First-principles data

r2SCAN meta-GGA predicts that Cu6GaAl3 (P21/m) has an unscreened plasma frequency of 6.61 eV, an rms Fermi velocity ⟨v_F²⟩^(1/2) of 9.76 ×10⁵ m/s, an interconnect figure of merit ρλ of 11.3 ×10⁻¹⁶ Ω m², a plasma frequency along the direction where it is lowest of 6.26 eV, a maximum plasma energy ħω_p of 7.02 eV and a figure of merit ρλ along the optimal transport axis of 10.1 ×10⁻¹⁶ Ω m².